DFT results

YNiAl3 (001) in Pnma, #62, 21.1 Å film / HSE06 / calculated band gap: 0.00 eV
Mg2In5Bi in Pbam, #55 / HSE06 / calculated band gap: 0.00 eV
Zr2RuZn (110) in P4/mmm, #123, 11.5 Å film / HSE06 / calculated band gap: 0.00 eV
In2AlGa5Sb2As6 in Fmm2, #42 / HSE06 / calculated band gap: 0.74 eV